First-principles data

Crystal; Space group; Functional; Refractive index n (HSE06); Optical birefringence from the HSE06 hybrid functional
Ba[BO(OH)2]2; C2/m, monoclinic; HSE06, on the structure from r2SCAN, of the electrons alone, at long wavelengths; 1.552; 0.149